* rhombohedral PdCo3Cu2Se8 in R3m: r2SCAN meta-GGA magnetic moment per atom 0.00 μ_B/atom
* Mg3Ni2Sn in Fd-3m: r2SCAN meta-GGA elastic stiffness C11 159 GPa, elastic stiffness C12 48.1 GPa, elastic stiffness C44 37.1 GPa
* rhombohedral Ir3Se8 in R-3: r2SCAN meta-GGA Drude plasma frequency 2.17 eV, v_F,rms 2.99 ×10⁵ m/s, λ × ρ_0 35.5 ×10⁻¹⁶ Ω m², smallest principal plasma frequency 1.12 eV, maximum plasma frequency 2.54 eV, best-axis ρλ 27.0 ×10⁻¹⁶ Ω m²
* monoclinic AuCs3HF in P21/m: HSE06 hybrid DFT calculated energy gap 3.09 eV